formula & symmetry & case & functional & electron band mass [mₑ] \\
\hline
GeSi2 & P-3m1 & -2% biaxial strain in the (0001) plane & r2SCAN meta-GGA & 0.28 \\